DFT results

formula & space group & theory & phonon thermal conductivity at T = 300 K (Slack model) [W m⁻¹ K⁻¹] \\
\hline
AlTi(BO$_3$)$_2$ & #148 & Slack's formula on r2SCAN+U's elastic constants & 21.3 \\
MgCrP$_2$O$_7$ & #2 & Slack's formula on r2SCAN+U's elastic constants & 5.9 \\
SrThAsP & #216 & Slack's formula on r2SCAN+rVV10's elastic constants & 6.5 \\
Cs$_5$RbIn$_2$Bi$_2$As$_2$ & #12 & Slack's formula on r2SCAN+rVV10's elastic constants & 0.2 \\